Simulation summary

2H-MoS2 [P6_3/mmc, hexagonal], tantalum dopant on a molybdenum site next to an oxygen dopant on a sulfur site (Ta_Mo–O_S), 2H polytype, at the measured lattice, charge -1, Cs symmetry, local vibrational mode: the 3rd highest of 3
functional: hybrid DFT (HSE06)
remark: may lie within the host's longitudinal optical band
harmonic vibrational frequency: 494 1/cm

free-standing (110) slab of monoclinic (P21/c) Hf0.5Zr0.5O2 with 4 cation layers, Hf and Zr in alternate planes, bare
functional: r2SCAN+rVV10
remark: not checked against measurements
surface stress fxx (x along the 5.27 Å cell edge, tensile > 0): -2.42 N/m
in-plane surface stress normal to the 5.27 Å lattice vector (positive = tensile): 2.24 N/m
absolute value of the shear surface stress τxy with x parallel to the 5.27 Å lattice vector: 0.15 N/m

β-Si3N4(0001) surface with 6.0 NH2 and 6.0 NH groups per nm², O atom (in C6O6W; bonded to C, and to Si of the surface) of reacted W(CO)6 (turned into C6H2NO6W (with NH2 from the slab, on Si)), coverage 0.67 per nm²
functional: r2SCAN ΔSCF on r2SCAN+rVV10 geometries
remark: its lab check passed, but had no case like this; other products may be lower
BE(O 1s) relative to E_vac of the surface prior to adsorption (single-line experimental calibration): 536.47 eV

amorphous Al2O3 with a surface OH density of 7.2 nm⁻², O atom (bonded to H and C; donating an H bond to O) of intact adsorbed HCOOH, coverage 0.90 per nm²
functional: HSE06 ΔSCF on r2SCAN+rVV10 geometries
remark: not checked against measurements; one small patch, and a learned potential made the glass; the surface is metastable, as it has a lower form; at best metastable, as a reacted form is lower; less sure, as electrons probably drifted into a level that the hole pulls down
binding-energy shift ΔEb of the O 1s photoemission peak, taking O attached to both H and C in gas-phase HCOOH as zero: -1.08 eV

MoO(OH)Cl(ad) → Mo(OH)Cl(ad) + O(ad) on β-Mo2N(001) (Mo/N-terminated)
functional: harmonic transition-state theory on rev-vdW-DF2
remark: this method missed its lab check on barriers
log10 kf(200 °C) in s⁻¹: -0.4
log10 kf(300 °C) in s⁻¹: 1.9
log10 kf(400 °C) in s⁻¹: 3.4
log10 of the site-normalized backward rate constant in s⁻¹ at unit coverages, 300 °C: 7.9

initially bare rutile TiO2(110), after adsorbing 5.2 HF per nm², 1.15 nm² cell
functional: HSE06//r2SCAN+rVV10
remark: a rebuilt layer, which a real surface needn't reach; sensitive to the slab's thickness
highest occupied energy level in the top half of the slab with respect to vacuum: -8.13 eV
CBM of the slab's upper half vs. vacuum: -4.58 eV

Ti in place of one Ru atom in the top plane of the Ru(10-10) surface
functional: rev-vdW-DF2
vertical position of Ti above the clean surface's outermost atoms: 0.10 Å
Ti off-centering distance: 0.10 Å
minimum Ti–Ru interatomic distance: 2.63 Å
net charge on titanium (Bader partitioning): 1.19 e
Δr_max (host atoms): 0.07 Å

polar Pca2₁ Hf0.5Zr0.5O2 containing Mg on 3.12% of cation sites together with compensating O-site vacancies on 1.56% of O sites, clamped to the polar phase's (111) plane at +2% biaxial strain, in its own lowest orientation, one quasi-random Zr16Hf15MgO63 cell
functional: r2SCAN+rVV10
effective CN of O: 3.4
mean bond distance of O to its bonded neighbours: 2.144 Å

dried amorphous SiO2, with strained, exposed Si and 1.4 free OH per nm², reaction HfCl4 → HfCl3* + Cl* (opening one of the surface's Si-O bonds), 1.45 nm² cell
functional: r2SCAN+rVV10
remark: one patch of a glass that a learned potential made; the slab has a lower form
net Bader charge of the reacting Si atom at the TS: 3.30 e
net Bader charge of the reacting O atom at the TS: -1.50 e
net Bader charge of the reacting Hf atom at the TS: 2.52 e
net Bader charge of the reacting Cl atom at the TS: -0.68 e

the reaction Rh(acac)(cod)* → Rh(acac)* + cod* on Rh(211), acac: acetylacetonate, cod: 1,5-cyclooctadiene
functional: RPBE//rev-vdW-DF2
remark: only an estimate, as no saddle converged
activation barrier relative to the adsorbed reactant: 1.30 eV
saddle-point energy with respect to the gaseous reactant: 1.40 eV

cleavage of the SiBrI2–Br bond in gas-phase SiBr2I2
functional: CCSD(T)//ωB97X-D3(BJ)
remark: not checked against measurements
BDE(0 K): 3.60 eV

(2×1)-reconstructed Si(100) with each dimer capped by one NH2 and one H (NH2 groups all on the same side of the row), inhibitor layer of aniline (bound by aniline → C6H6N* + H*, opening a bond of the surface), 1.18 nm² cell
functional: optB88-vdW//r2SCAN+rVV10
remark: r2SCAN+rVV10 missed its lab check on layers' densities and losses; this layer may not form
differential adsorption reaction energy per molecule, 0 → 0.8 molecules/nm² (negative = exothermic): -0.85 eV
differential adsorption reaction energy per molecule, 0.8 → 1.7 molecules/nm² (negative = exothermic): -1.02 eV
differential adsorption reaction energy per molecule, 1.7 → 2.5 molecules/nm² (negative = exothermic): -0.73 eV
differential adsorption reaction energy per molecule, 2.5 → 3.4 molecules/nm² (negative = exothermic): -0.07 eV

Br on S's site in free-standing monolayer GaS
functional: hybrid DFT (HSE06)
remark: a lower bound, as the guest's own compounds aren't counted; not checked against measurements
defect formation energy in the neutral charge state, Ga-rich limit, elemental solid Br reference: 0.23 eV
defect formation energy in the neutral charge state, S-rich limit, elemental solid Br reference: 1.78 eV

breakup of the free negative ion Si(O)HBr⁻ into SiOBr and H⁻ fragments
functional: ωB97M-V//ωB97X-D3(BJ)
remark: not checked against measurements
0 K dissociation energy: 4.04 eV

gas-phase reaction Si(CH3)3(N(CH3)2) → Si(CH2)(CH3)(N(CH3)2) + CH4
functional: ωB97M-V//PBE0-D3(BJ)
remark: this method missed its lab check on main-group barriers
enthalpy barrier at 298 K for one step: 345.4 kJ/mol

a single Au adatom on Au(111) under 1.5% of biaxial compression
functional: transition-state theory on PBEsol with r2SCAN+rVV10's prefactor
remark: not checked against measurements
per-path rate constant for hopping in the lowest-barrier direction at 25 °C: 1.4e+10 s⁻¹
per-path rate constant for hopping in the lowest-barrier direction at 100 °C: 3.4e+10 s⁻¹

amorphous InGaZnO_x (In/Ga/Zn molar ratio 3/1/2), O atom (bonded to 2 In, 1 Ga and 1 Zn at 1.86 to 2.30 Å), defect-free, quenched sample 7
functional: DFT (r2SCAN)
remark: such values missed their lab check; a learned potential made the glass
¹⁷O NMR quadrupolar coupling parameter C_Q: 2.79 MHz
quadrupolar asymmetry parameter ηQ: 0.23

GaN, hydrogen interstitial defect next to a gallium vacancy (H_i–V_Ga), charge -1, C1 but nearly Cs symmetry, local vibrational mode: the highest of 4, mainly a stretch of N-H
functional: DFT (r2SCAN)
harmonic vibrational frequency: 3278 1/cm
ω_harm (defect H → D): 2395 1/cm
harmonic LVM frequency for ¹⁵N instead of ¹⁴N at one nitrogen located 1.03 Å from the defect hydrogen: 3271 1/cm

borophosphosilicate glass with three B and two P to 14 Si (modelled as Si28B6P4O75), reaction P=O + NH3 → P(NH2)-OH of one molecule with one P=O bond, at one 1.45 Å bond picked as typical, with the attacked P bonded to O at 1.45, O at 1.56, O at 1.56 and O at 1.58 Å, and the double bond's O to 1 P
functional: PBE0-D3(BJ) on r2SCAN+rVV10 geometries
remark: the glass is a bond-switching model
theoretical band gap Eg at Γ of the pristine host (no molecule present): 7.63 eV
theoretical zone-centre energy gap of the cell before the neighbouring molecule reacts: 7.78 eV
theoretical E_LUMO − E_HOMO at Γ for the TS cell: 6.79 eV
theoretical Γ-point band gap of the product supercell: 6.54 eV

the gas-phase reaction InFCl2 → InCl2 + F
functional: r2SCAN-D4//PBE0-D3(BJ)
remark: not checked against measurements
bond dissociation enthalpy, ΔH_298: 431.3 kJ/mol

process AlH2(OH)(g) + e⁻ → AlH(OH)(g) + H⁺(g) + 2e⁻
functional: CCSD(T)//ωB97X-D3(BJ)
remark: not checked against measurements
thermodynamic threshold (T = 0 K): 17.20 eV

gaseous GaH2(NEtMe), name: (ethylmethylamido)dihydridogallium
functional: B2GP-PLYP-D3(BJ)//ωB97X-D3(BJ)
remark: not checked against measurements
adiabatic ionization energy (AIE): 7.80 eV

MoOCl4(ads) on clean Cu(111), coverage 1.14 per nm², intact
functional: r2SCAN+rVV10
remark: at best metastable, as a reacted form is lower in r2SCAN+rVV10
shortest interfacial Mo-Cu bond, adsorbate Mo to substrate Cu: 3.08 Å
shortest interfacial Cl-Cu bond, adsorbate Cl to substrate Cu: 2.35 Å
largest-magnitude change in Mo-Cl bond length on adsorption (signed): 0.150 Å
largest-magnitude change in Mo-O bond length on adsorption (signed): -0.005 Å

dissociation of gaseous (CF3)2C=CH2 into CF3C(CF2)CH2 and F, parent molecule: hexafluoroisobutene
functional: B2GP-PLYP-D3(BJ)//ωB97X-D3(BJ)
remark: not checked against measurements
BDE(0 K): 4.82 eV